Simulation summary

* WHfN2 (space group P-6m2, hexagonal), uniaxial [1-100] strain of +1.5%: PET-OMat-S (machine-learned potential) strain energy Es 1.734 meV/atom, axial stress under uniaxial loading (tensile positive) 3.429 GPa
* InSc4YN6 (space group Amm2, orthorhombic), -2.4% (001) biaxial strain: MACE-MPA-0 (machine-learned potential) strain energy Es 10.83 meV/atom, mean in-plane stress (negative in compression) -5.232 GPa
* PtHfSi (space group Pnma, orthorhombic), under biaxial strain of +1.5% in the (001) plane, other dimensions fixed: PET-OMat-S+D3(BJ) (machine-learned potential) strain energy Es 9.928 meV/atom, mean in-plane stress (negative in compression) 6.477 GPa
* titanium monosilicide (space group Cmmm, orthorhombic), +2% (100) biaxial strain: vdW-DF2 (remark: doubtful) strain energy Es 6.330 meV/atom
* AlGaNP (space group P3m1, trigonal), +1.6% (0001) biaxial strain: LDA strain energy Es 5.754 meV/atom, mean in-plane stress (negative in compression) 3.752 GPa
* Ni2MnGa (space group I4/mmm), -3% uniaxial strain along [100]: MACE-MPA-0 (machine-learned potential) strain energy Es 3.399 meV/atom, axial stress under uniaxial loading (tensile positive) -3.003 GPa
* Fe3Co2Ni7 (space group Pmm2), +3.6% biaxial strain in the (001) plane, other dimensions held: EAM (force field) strain energy Es 26.93 meV/atom, mean in-plane stress (negative in compression) 9.703 GPa
* AgLiSe (space group P2_1, monoclinic), +1% (001) biaxial strain: PBEsol strain energy Es 0.627 meV/atom, mean in-plane stress (negative in compression) 0.615 GPa
* gallium nitride, +1% (0001) biaxial strain: PET-OMAD-S (machine-learned potential) strain energy Es 2.910 meV/atom, mean in-plane stress (negative in compression) 3.990 GPa
* ordered Hf0.75Zr0.25C (space group Cmmm, orthorhombic), uniaxial [100] strain of +3%: PET-MAD-S 1.6 (machine-learned potential) strain energy Es 13.16 meV/atom, axial stress under uniaxial loading (tensile positive) 11.00 GPa
* Al3B5N8 (space group Cm, monoclinic), uniaxial [100] strain of +1%: PET-OMat-S (machine-learned potential) strain energy Es 1.098 meV/atom, axial stress under uniaxial loading (tensile positive) 4.719 GPa
* Ni7PtSi8 (space group Cm, monoclinic), uniaxial [010] strain of -3%: GFN1-xTB (tight binding) (remark: doubtful: it relaxed to a cell whose proportions differ from the given one's by over 8%) strain energy Es 1.862 meV/atom, axial stress under uniaxial loading (tensile positive) -1.452 GPa
* GaInAl2O6 (space group P-3m1, trigonal), under biaxial strain of +1.6% in the (0001) plane, other dimensions fixed: MACE-MPA-0 (machine-learned potential) strain energy Es 7.306 meV/atom, mean in-plane stress (negative in compression) 6.650 GPa
* WTaCN (space group Cm, monoclinic), uniaxial [010] strain of +4.5%: LDA (remark: doubtful: it includes the strain energy of another functional's geometry) strain energy Es 44.92 meV/atom
* ruthenium diboride (space group Pmmn, orthorhombic), uniaxial [001] strain of -1%: MACE-MPA-0 (machine-learned potential) strain energy Es 1.690 meV/atom, axial stress under uniaxial loading (tensile positive) -6.059 GPa
* D0a AlCu3, -1% (001) biaxial strain: PET-OMat-S (machine-learned potential) strain energy Es 1.627 meV/atom, mean in-plane stress (negative in compression) -2.236 GPa